Al3AgY4 (space group P4/mmm, tetragonal); DFT-LDA; electronic DOS in a window of about ±0.2 eV centered on the Fermi energy: 0.632 states/eV per atom
AlLa3Mg (space group Cmcm, orthorhombic), (001) surface plane, slab thickness = 10.9 Å; BLYP; electronic DOS in a window of about ±0.2 eV centered on the Fermi energy: 1.082 states/eV per atom
Ni2Fe2Mn (space group R-3m, rhombohedral); DFT-LDA; electronic DOS in a window of about ±0.2 eV centered on the Fermi energy: 1.406 states/eV per atom; spin polarization P close to the Fermi level: -1.93 %; maximum spin magnetic moment on a single atom: 2.532 μB
Al5Ni (space group P-3m1, trigonal), (10-10) surface plane, slab thickness = 7.3 Å; DFT-LDA; electronic DOS in a window of about ±0.2 eV centered on the Fermi energy: 0.468 states/eV per atom
Y2ZnIn (space group Fm-3m), (110) surface, 7.7 Å film; r2SCAN+SOC (remark: doubtful); electronic DOS in a window of about ±0.2 eV centered on the Fermi energy: 0.776 states/eV per atom
PtAuSn4 (space group P4/mmm), (101) surface, 11.4 Å film; r2SCAN meta-GGA (remark: doubtful); electronic DOS in a window of about ±0.2 eV centered on the Fermi energy: 0.433 states/eV per atom
TiWC2 (space group P31m, trigonal), (10-10) surface plane, slab thickness = 5.9 Å; HISS; electronic DOS in a window of about ±0.2 eV centered on the Fermi energy: 0.340 states/eV per atom
GaSrSb (space group Pnma, orthorhombic), (110) surface plane, slab thickness = 8.3 Å; vdW-DF2; electronic DOS in a window of about ±0.2 eV centered on the Fermi energy: 0.213 states/eV per atom
Ag4Zr, (001) slab, film thickness ~14 Å, {110}-oriented with respect to the parent cubic axes, Cd in place of the outermost Ag; HSE12+SOC; electronic DOS in a window of about ±0.2 eV centered on the Fermi energy: 0.410 states/eV per atom
Zn2Cu4Y (space group I4/mmm, tetragonal); vdW-DF3-opt1; electronic DOS in a window of about ±0.2 eV centered on the Fermi energy: 0.466 states/eV per atom
Ga2Ir4SrGe4 (space group I-42m, tetragonal), (001) surface plane, slab thickness = 13.4 Å; OFR2; electronic DOS in a window of about ±0.2 eV centered on the Fermi energy: 0.374 states/eV per atom
Al4Cu5Co (space group C2/m, monoclinic), (010) surface plane, slab thickness = 5.9 Å; DFT (PBEsol); electronic DOS in a window of about ±0.2 eV centered on the Fermi energy: 0.576 states/eV per atom; maximum spin magnetic moment on a single atom: 0.856 μB
Au3Ag2Sn2 (space group C2/m), (001) surface, 12.7 Å film; TASK; electronic DOS in a window of about ±0.2 eV centered on the Fermi energy: 0.252 states/eV per atom
Pd4W, (001) slab, ~8 Å thick, outermost Pd replaced by Ni; HSE06 hybrid DFT; electronic DOS in a window of about ±0.2 eV centered on the Fermi energy: 0.550 states/eV per atom
Sr6GeN2 (space group C2/m, monoclinic), (010) surface plane, slab thickness = 10.5 Å; r2SCAN meta-GGA; electronic DOS in a window of about ±0.2 eV centered on the Fermi energy: 0.494 states/eV per atom
La2CaTe3 (space group P-3m1, trigonal); HSE06 hybrid DFT; electronic DOS in a window of about ±0.2 eV centered on the Fermi energy: 0.339 states/eV per atom